{"formula": "kappa-Fe3AlC", "sg": "Pm-3m", "case": "-0.75% [001] uniaxial strain", "xc": "PBEsol", "average DOS within approximately ±0.2 eV of the Fermi level [states/eV per atom]": 1.033, "near-EF spin polarization [%]": -47.42, "maximum spin magnetic moment on a single atom [Bohr magnetons]": 1.013, "elastic strain energy [meV atom⁻¹]": 0.914, "uniaxial normal stress (compression negative) [GPa]": -3.445}
{"formula": "alpha-Bi2SeO5", "sg": "Aem2", "case": "+1.5% strain along the [001] axis, no transverse cell relaxation", "xc": "optB88-vdW", "hole effective mass (harmonic mean over directions) [m0]": 1.768}
{"formula": "RbLiTa2O6", "sg": "P4/mmm", "xc": "TPSS", "theoretical direct band gap [eV]": 2.290}
{"formula": "CdGa2Bi2", "sg": "Cmmm", "xc": "vdW-DF2", "remark": "doubtful: it includes the strain energy of another functional's geometry", "ΔHf [eV atom⁻¹]": 0.2}
{"formula": "MoTe4Br", "case": "2D sheet, uniaxial strain of +1% in the sheet plane, transverse to the shortest primitive vector", "xc": "PBEsol", "E_vac − E_CBM [eV]": 4.0}
{"formula": "HfVS4", "sg": "P-3m1", "case": "biaxially strained by +1% in the (0001) plane", "xc": "PBE+D3(BJ)", "length of lattice vector a [Å]": 3.467, "length of lattice vector c [Å]": 22.15, "ρ [g cm⁻³]": 5.151, "average distance from each atom to its closest neighbor [Å]": 2.456, "shortest S–neighbor distance in the first coordination shell [Å]": 2.402, "distance from S to its farthest first-shell neighbor [Å]": 2.509}
{"formula": "Hf3ZrCN3", "sg": "R3m", "xc": "LDA", "ΔHf [eV atom⁻¹]": -2.1}
{"formula": "CuAuGe2", "sg": "Pmn21", "xc": "PBEsol", "ΔHf [eV atom⁻¹]": 0.1}
{"formula": "Co3Pd2Ge2Si3", "sg": "Cmmm", "case": "under 8 GPa pressure", "xc": "rev-vdW-DF2", "average DOS within approximately ±0.2 eV of the Fermi level [states/eV per atom]": 0.670}
{"formula": "chromium dibromide", "sg": "C2/m", "xc": "LDA", "remark": "not the ground state", "magnetic moment [Bohr magnetons per atom]": 1.3}
{"formula": "PtNiGeSi", "sg": "P21/m", "xc": "PBE", "shortest Si–neighbor distance in the first coordination shell [Å]": 2.279, "distance from Si to its farthest first-shell neighbor [Å]": 2.488}
{"formula": "Al5GaAs6", "sg": "P31m", "xc": "r²SCAN", "cell volume per atom [Å³/atom]": 23}